[r2SCAN+rVV10 with HSE06 band edges] Ba4O3 (P-43m), O vacancy (remark: further charges may be stable): zero-phonon transition energy for electron capture by the q = 0 defect = 0.25 eV, relaxation energy for electron capture in charge state 0 = 0.08 eV, vertical emission energy for radiative electron capture by the 0 state = 0.18 eV, spectral width of the emission at T = 300 K (e⁻ capture, initial q = 0) = 0.15 eV
[r2SCAN with HSE06 band edges] Ag2 O11 Ta4 (R-3c), substitutional W impurity at the Ta site, 6b position, fractional coordinates 0, 0, 0: zero-phonon line (ZPL) for hole capture at q = 0 = 3.33 eV, reorganisation energy λ for hole capture by a centre of charge 0 = 0.71 eV, mean energy of the phonons coupled to hole capture by a centre of charge 0 = 87 meV, luminescence peak if a centre of charge 0 captures a hole radiatively = 2.62 eV, photoluminescence linewidth at 300 K for recombination of a valence-band hole with the defect in charge state 0 = 0.61 eV
[r2SCAN+rVV10 with HSE06 band edges] chalcopyrite ZnSiSb2, substitutional Tm impurity at the Zn site: zero-phonon line (ZPL) for hole capture at q = 0 = 0.68 eV, reorganisation energy λ for hole capture by a centre of charge 0 = 0.18 eV, luminescence peak if a centre of charge 0 captures a hole radiatively = 0.51 eV, photoluminescence linewidth at 300 K for recombination of a valence-band hole with the defect in charge state 0 = 0.23 eV
[r2SCAN+rVV10 with HSE06 band edges] B2 Ba1 Se4 (Cccm), interstitial B (remark: further charges may be stable): zero-phonon transition energy for electron capture by the q = 0 defect = 1.35 eV, relaxation energy for electron capture in charge state 0 = 0.29 eV, ⟨ħω⟩ (e⁻ capture, initial q = 0) = 80 meV, vertical emission energy for radiative electron capture by the 0 state = 1.06 eV, spectral width of the emission at T = 300 K (e⁻ capture, initial q = 0) = 0.37 eV
[r2SCAN with HSE06 band edges] Al2 As4 Ca3 (C2/c), Al on the As site, Wyck. 8f, x/a = 0.11, y/b = 0.33, z/c = 0.48: zero-phonon transition energy for electron capture by the q = 0 defect = 1.12 eV, relaxation energy for electron capture in charge state 0 = 0.36 eV, ⟨ħω⟩ (e⁻ capture, initial q = 0) = 27 meV, lower limit on the Huang–Rhys factor for electron capture by a center of charge 0 = 13.2, classical activation energy for non-radiative electron capture by a centre of charge 0 = 0.41 eV, vertical emission energy for radiative electron capture by the 0 state = 0.76 eV
[hybrid DFT (HSE06)] diamond cubic silicon, interstitial Fe atom: zero-phonon line (ZPL) for hole capture at q = 0 = 0.76 eV, reorganisation energy λ for hole capture by a centre of charge 0 = 0.10 eV, mean energy of the phonons coupled to hole capture by a centre of charge 0 = 40 meV, luminescence peak if a centre of charge 0 captures a hole radiatively = 0.66 eV, photoluminescence linewidth at 300 K for recombination of a valence-band hole with the defect in charge state 0 = 0.19 eV
[hybrid DFT (HSE06)] diamond-cubic germanium, substitutional S: zero-phonon line (ZPL) for hole capture at q = 0 = 0.52 eV, reorganisation energy λ for hole capture by a centre of charge 0 = 0.10 eV, mean energy of the phonons coupled to hole capture by a centre of charge 0 = 25 meV, luminescence peak if a centre of charge 0 captures a hole radiatively = 0.43 eV, photoluminescence linewidth at 300 K for recombination of a valence-band hole with the defect in charge state 0 = 0.17 eV
[r2SCAN with HSE06 band edges] barium pentatitanate (P2_1/c), substitutional Mn impurity at the Ti site, reduced coordinates (0.49, 0.17, 0.07), position 4e: zero-phonon line (ZPL) for hole capture at q = -1 = 3.03 eV, reorganisation energy λ for hole capture by a centre of charge -1 = 1.07 eV, mean energy of the phonons coupled to hole capture by a centre of charge -1 = 72 meV, lower bound on the Huang–Rhys factor S for hole capture in charge state -1 = 14.8, classical barrier for nonradiative hole capture in charge state -1 = 0.90 eV, luminescence peak if a centre of charge -1 captures a hole radiatively = 1.96 eV